Formula	Space group	Method	Average volume per atom [Å3/atom]
As2Cd2Ra	#164	r²SCAN+rVV10	28.3
La4InAl3	Amm2	DFT (PBE)	27.6